Within r2SCAN+rVV10, K₃NdPm₂Te₆ [C2/m, no. 12] is found to have an effective hole mass parallel to b of 0.39 mₑ, a mh* (∥ a) of 0.39 mₑ and an effective hole mass along the ab-plane normal of 2.0 mₑ.
Ca₂LaS₄Y [P2/m, no. 10] was studied in DFT-r2SCAN, where its reflectance trough wavelength equals 460 nm and its dip reflectivity R_dip equals 7 %.
Ho5Zr3Ni16As12 [P-62m] was studied in DFT-r2SCAN, where its enthalpy of formation equals -0.9 eV per atom.
Al₂AsSc₅ [I4/mcm, no. 140] was studied in DFT-r2SCAN, where its spectral reflectance R(λ) at 450 nm equals 45 %, its spectral reflectance R(λ) at 550 nm equals 47 %, its spectral reflectance R(λ) at 633 nm equals 53 % and its spectral reflectance R(λ) at 650 nm equals 54 %.
Within DFT-r2SCAN, BNNiSc [P4/nmm, no. 129] is found to have an unscreened plasma frequency of 4.56 eV, a root mean square (RMS) electron velocity on the Fermi surface of 4.70 ×10⁵ m/s, an electrical resistivity times electron MFP of 11.7 ×10⁻¹⁶ Ω m², a ħω_p,min of 4.32 eV, a largest intraband plasma frequency of 5.01 eV and a resistivity scaling figure of merit ρλ for the best axis of 11.1 ×10⁻¹⁶ Ω m².
Within DFT-r2SCAN, BaMg2V2O8 [I41/acd] is found to have a Mg quadrupolar coupling magnitude of 3.47 MHz, a highest nuclear quadrupole resonance frequency of magnesium of 0.977 MHz, a vanadium electric field gradient (Vzz) of 1.22 ×10²¹ V/m², an EFG asymmetry parameter η at the V site of 0.94, a V quadrupolar coupling magnitude of 1.53 MHz and a highest nuclear quadrupole resonance frequency of vanadium of 0.297 MHz.
Within r2SCAN+rVV10, C₉H₁₃NO₂S [P2₁, no. 4] is found to have an n-type DOS effective mass of 6.7 mₑ, an effective density of states at the conduction band edge at 300 K of 4.3e+20 cm^-3, an energy separation to the next conduction band of 0.00 eV, a mh* of 14 mₑ, an effective hole mass for density of states calculations of 8.9 mₑ and an effective DOS Nv (T = 300 K) of 6.6e+20 cm^-3.
Within GW (G0W0 from r2SCAN), Hf3GeO8 [I-42m] is found to have a computed minimum direct energy gap of 7.13 eV, a quasi-particle pole strength at the valence band top of 0.78, a renormalisation factor Z at the conduction-band minimum of 0.83, a computed band gap in the presence of spin-orbit coupling of 6.90 eV and a computed min. direct gap (incl. SOC) of 7.04 eV.
Within DFT-r2SCAN, Pd₂SnY₂ [Cmmm, no. 65] is found to have a mean Bader charge on yttrium atoms of 1.69 e, a mean Bader charge on palladium atoms of -1.20 e and a mean Bader charge on tin atoms of -0.98 e.
GaLa₂Pd₃Zn₄ [P4̄m2, no. 115] was studied in DFT-r2SCAN, where its enthalpy of formation equals -0.6 eV per atom.
La₃Pd₄Sn₆ [Pnma, no. 62] was studied in DFT-r2SCAN, where its nearest-neighbour Pd–Sn distance equals 2.62 Å, its nearest-neighbour La–Sn distance equals 3.31 Å and its nearest-neighbour La–Pd distance equals 3.36 Å.
Within DFT-r2SCAN, BiFe₂Zr₅ [I4/mcm, no. 140] is found to have a mean Bader charge on zirconium atoms of 1.05 e, a mean Bader charge on iron atoms of -1.78 e and a mean Bader charge on bismuth atoms of -1.70 e.
MoO₂Cl₂·H₂O [Pmn2₁, no. 31] was studied in r2SCAN+rVV10, where its rigidity modulus equals 14.4 GPa, its elastic modulus equals 36.2 GPa, its Poisson's ratio ν equals 0.26, its density equals 3.00 g/cm³, its bulk modulus of elasticity equals 22.6 GPa and its universal anisotropy index A^U equals 0.91.
Within DFT-HSE06, CeGeRbS₄ [P2₁/m, no. 11] is found to have a computed minimum direct energy gap of 3.38 eV.
LaCoIr2Al4 [R-3m] was studied in DFT-r2SCAN, where its unscreened plasma frequency equals 3.89 eV, its root mean square (RMS) electron velocity on the Fermi surface equals 5.25 ×10⁵ m/s, its electrical resistivity times electron MFP equals 18.2 ×10⁻¹⁶ Ω m², its ħω_p,min equals 1.35 eV, its largest intraband plasma frequency equals 4.67 eV and its resistivity scaling figure of merit ρλ for the best axis equals 12.7 ×10⁻¹⁶ Ω m².
Ag₈GaZn₄ [C2/m, no. 12] was studied in DFT-r2SCAN, where its silver 4d density of states at the Fermi energy per eV per silver atom equals 0.041, its zinc 3d density of states at the Fermi energy per eV per zinc atom equals 0.005, its gallium 4s density of states at the Fermi energy per eV per gallium atom equals 0.082 and its gallium 4p density of states at the Fermi energy per eV per gallium atom equals 0.55.
Within r2SCAN+rVV10, Br₇InMg₂Rb₂ [I4/mmm, no. 139] is found to have a hole effective mass mh* in the (001) plane of 1.6 mₑ.
Ba₃Pt₂Sb₃ [Cmcm, no. 63] was studied in r2SCAN+rVV10, where its interband part of Im ε(ω) at a photon energy of 0.5 eV equals 25, its interband part of Im ε(ω) at a photon energy of 0.75 eV equals 16, its interband part of Im ε(ω) at a photon energy of 1 eV equals 12, its interband part of Im ε(ω) at a photon energy of 1.25 eV equals 11, its interband part of Im ε(ω) at a photon energy of 1.5 eV equals 7.6 and its interband part of Im ε(ω) at a photon energy of 2 eV equals 7.1.
GeO₅Sr₃ [I4cm, no. 108] was studied in DFT-HSE06, where its computed minimum direct energy gap equals 4.45 eV and its computed band gap in the presence of spin-orbit coupling equals 4.45 eV.
HLaPdSb [P3m1, no. 156] was studied in DFT-r2SCAN, where its L* value equals 65, its a* coordinate in CIELAB color space equals -4, its CIE b* equals -4 and its CIELAB chroma C* equals 6.
Within DFT-r2SCAN, Ge₂IrRuYb [I4̄m2, no. 119] is found to have a computed band gap in the presence of spin-orbit coupling of 0.00 eV.
BaNiRhSr [R3m, no. 160] was studied in r2SCAN+rVV10, where its unscreened plasma frequency equals 2.32 eV, its root mean square (RMS) electron velocity on the Fermi surface equals 3.41 ×10⁵ m/s, its electrical resistivity times electron MFP equals 37.1 ×10⁻¹⁶ Ω m², its ħω_p,min equals 1.63 eV, its largest intraband plasma frequency equals 2.60 eV and its resistivity scaling figure of merit ρλ for the best axis equals 28.7 ×10⁻¹⁶ Ω m².
Er2CoGa8 [P4/mmm] was studied in DFT-r2SCAN, where its average Bader volume of Er equals 15.2 Å3, its average Bader volume of Co equals 13.9 Å3 and its average Bader volume of Ga equals 18.3 Å3.
Cu2MgSbS4 [I-42m] was studied in DFT-r2SCAN, where its occupied S 3p band centre relative to EF equals -4.05 eV.